DFT results

compound, case, functional, energy difference ΔE with respect to the unstrained lattice [meV atom⁻¹], average of the two in-plane principal stresses (tension taken as positive) [GPa]
B2 iron monosilicide, "+1.5% biaxial strain in the (111) plane, other dimensions held", DFT-HSE06, 8.489, 8.631
B2 LuZn, -2.4% biaxial strain in the (001) plane, CHGNet 0.3.0 (machine-learned potential), 4.039, -1.226